DFT results

compound, symmetry, case, functional, remark, result
"F/H-terminated AlN(101̄0) (one F per surface Al, one H per surface N)", -, "etch step *AlF + HCl(g) → *AlF-Cl + H (on 1 N) (HCl splitting its H-Cl bond), 0.93 nm² supercell", r2SCAN+rVV10, -, "highest occupied level of the slab (before the step, relative to vacuum) -8.55 eV; lowest unoccupied level of the slab (before the step, relative to vacuum) -3.28 eV; change in the cell's outward dipole (at the transition state, from the surface before the step) 0.19 e Å"
the gas-phase dissociative electron attachment e⁻ + AsCl2 → AsCl + Cl⁻, -, -, B2GP-PLYP-D3(BJ)//ωB97X-D3(BJ), not checked against measurements, thermochemical threshold energy at 0 K -0.41 eV
Ru_5/ML-MoS₂ (ML = monolayer), -, unreacted on the surface, rev-vdW-DF2, the same calculation in r2SCAN+rVV10 missed its lab check, energy of the heaped or upright form less the flat-lying form -1.32 eV
the reaction CH3C(O)CHC(CH2)O* + O* → CH2C(O)CHC(CH2)O* + OH* on Mo(321), -, -, r2SCAN+rVV10//rev-vdW-DF2, the same calculation in rev-vdW-DF2 missed its lab check, activation barrier from the separately adsorbed reactants 1.49 eV
gaseous BH2(AsH3), -, name: (arsine)dihydridoboron, CCSD(T)//ωB97X-D3(BJ), not checked against measurements, anion vertical detachment energy (the anion is rearranged) 3.29 eV
the reaction Ti(C6H6)2(g) + 3/2 [Al(N(CH3)2)3]2(g) → Al3Ti(s) + 2 C6H6(g) + 9 CH3NCH2(g) + 9/2 H2(g), -, -, r2SCAN+rVV10//rev-vdW-DF2, "this method missed its lab check, putting depositions too far uphill", electronic reaction energy 15.88 eV; reaction free energy with each gas at 1 bar (200 °C) 4.61 eV; reaction free energy with each gas at 1 bar (300 °C) 2.61 eV; reaction free energy with each gas at 1 bar (400 °C) 0.61 eV
a-In–Ga–Zn–O with cation ratio In:Ga:Zn = 4:2:3, -, "O atom (bonded to 1 In, 1 Ga and 1 Zn; to 2 In, 1 Ga and 1 Zn without the defect; 3.19 Å from the defect) at an O vacancy (charge +2; the missing O was bonded to 2 In and 2 Zn; nearest metals Zn at 2.3 Å, In at 2.5 Å, Zn at 2.6 Å, In at 3.1 Å and In at 3.3 Å)", r2SCAN meta-GGA, "not checked against measurements; a learned potential made the glass; without the cell's charged background, about 0.2 eV higher per unit of positive charge; with the core hole its sign may differ", initial-state O 1s binding-energy shift (relative to its element's mean in the defect-free film) 0.44 eV; initial-state O 1s binding-energy shift (relative to the same atom without the defect) 0.02 eV
Σ19 (32-50) twin boundary in WC-type TaN, -, -, RPBE, not checked against measurements; a lower structure may exist, grain boundary energy 1.833 J/m²
N dangling bond (backed by three Ga) near the interface of SiO₂ on the polar faces of Al₀.₂₅Ga₀.₇₅N, -, "SiO₂/Al₀.₂₅Ga₀.₇₅N interface 2, nitrogen-polar (0001̄) orientation of the Al₀.₂₅Ga₀.₇₅N, 1.1 Å into the Al₀.₂₅Ga₀.₇₅N", HSE06 hybrid DFT, one site in one model, "net spin moment (charge state 0) 1 μB; length of the N atom's shortest bond, to Ga (charge state 0) 1.903 Å; intrinsic atomic orbital (IAO) charge of the N atom (charge state 0) -0.58 e; largest Hirshfeld spin of one atom, on N (charge state 0) 0.74 μB"
H-covered Ge(111), -, "reaction SiHSiH3(g) + H* → SiH2(SiH3)* (insertion in a surface bond) at a surface Ge atom, 1.25 nm² cell", HSE06-D3(BJ)//r2SCAN+rVV10, not checked against measurements; a structure isn't fully relaxed, reaction energy (from the separated reactants to the product) -3.29 eV
adsorbate-free Cu(111) surface, -, "ordered monolayer of the thiol C11H24S (R-SH → RS* + ½ H2, R = undecyl)", rev-vdW-DF2, "not checked against measurements; without the metal adatoms that real thiolates bind; a small difference, which magnifies errors", "reaction energy per added molecule (on going from 3.64 to 4.55 per nm², negative if favourable) -1.8 eV; reaction energy per added molecule (on going from 4.55 to 5.21 per nm², negative if favourable) -2.0 eV"
amorphous SiO₂ with 4.1 OH/nm², -, "reaction O-H* + HfCp(NMe2)3 → O-Hf(C5H5)(NMe2)2* + HNMe2 (HfCp(NMe2)3 = (cyclopentadienyl)tris(dimethylamido)hafnium) at a full inhibitor layer of bis(dimethylamino)dimethylsilane (bound by SiMe2(NMe2)2 + H* → SiC4H12N* + C2H7N; 2.1 per nm²), less one molecule per cell,, cell footprint 1.45 nm², gas pressure set to 10 Pa", transition-state theory on HSE06-D3(BJ)//r2SCAN+rVV10, not checked against measurements; one patch of a glass that a learned potential made; the reference layer relaxed to a lower form; the slab has a lower form; with estimated vibrations, "log10 of the net rate per site in s⁻¹, ignoring competing reactions (150 °C) 4.1; log10 of the net rate per site in s⁻¹, ignoring competing reactions (250 °C) 3.9; log10 of the net rate per site in s⁻¹, ignoring competing reactions (350 °C) 3.2"
monoclinic ordered Ga₀.₁₂₅Al₀.₈₇₅N, "Cm, monoclinic", "substitutional Sb on the Al site, ordered alloy, Wyckoff position 4b coordinated by 4 N atoms at 1.89 Å on average, using elemental reservoirs", rev-vdW-DF2 with HSE06 band edges, an unsure finite-size correction; not checked against measurements, formation energy with Fermi level in mid gap 6.36 eV; most stable charge with Fermi level in mid gap 2 e
WCl₄⁻ + S dissociation channel of isolated WSCl₄⁻, -, -, ωB97M-V//ωB97X-D3(BJ), "not checked against measurements; unsure, as CCSD(T) disagrees", dissociation energy at 0 K 5.04 eV
single gas-phase pair of neutral P and Tc atoms, -, lowest-energy spin-unrestricted solution found, scalar-relativistic CCSD(T), unlike r2SCAN's, net number of unpaired spins (0.35 Å apart) 2; net number of unpaired spins (2 Å apart) 2
elementary step N₂H₄* → NH₂NH* + H* over Ru(0001) in the presence of 1.3 adsorbed PhEt molecules per nm², -, "1.59 nm² cell, PhEt: ethylbenzene", rev-vdW-DF2, this method missed its lab check on clean surfaces' barriers; any barrier to entering the layer is left out, energy of the transition state relative to the gas-phase reactant -0.49 eV